{"compound": "junction between β-(Al0.25Ga0.75)2O3 and β-AlIn0.25Ga0.75O3 grown on β-Al1.25Ga0.75O3(001)", "method": "a dielectric-dependent hybrid+SOC", "remark": "this method failed a lab check: barrier for holes", "hole barrier from β-(Al0.25Ga0.75)2O3 into β-AlIn0.25Ga0.75O3 [eV]": 0.105}